Computed values

Q: What does rev-vdW-DF2 give for an ordered monolayer of the phosphonic acid C12H24F3O3P (R-PO(OH)2 → RPO3H* + H*, R = 12,12,12-trifluorododecyl, H* on a surface anion) on bare α-Al2O3(0001) (3.41 molecules per nm², 2 per cell) (remark: this kind of calculation missed its lab check; protons moved, so the layer isn't quite the equation's product; includes a rearrangement of the surface)?
A: The adlayer thickness from the outermost atom of the uncoated surface to that of the adsorbates, disregarding hydrogen is 14.0 Å.

Q: What does rev-vdW-DF2 give for an ordered monolayer of the phosphonic acid C12H27O3P (R-PO(OH)2 → RPO3* + H2, R = dodecyl) on clean copper (111) surface (areal density 3.64 nm⁻², 1-molecule supercell) (remark: this kind of calculation missed its lab check)?
A: The adlayer thickness from the outermost atom of the uncoated surface to that of the adsorbates, disregarding hydrogen is 12.7 Å.